DFT results

Calculations on an O atom (bonded to 1 In, 2 Ga and 1 Zn; 3.24 Å from the defect) at interstitial H (charge -1; as H on metal; nearest metals Zn at 1.7 Å, Zn at 1.9 Å, In at 2.2 Å, Ga at 2.7 Å and Ga at 3.1 Å) in a-InGaZnO4 obtained at a quenching rate of 3 K ps⁻¹ with DFT (r2SCAN) (remark: such values missed their lab check; a learned potential made the glass; usually not the lowest form at this charge; includes a lasting rearrangement of the glass) yield a ¹⁷O quadrupole coupling C_Q (eQV_zz/h) of 2.82 MHz and a quadrupole asymmetry parameter η of 0.59.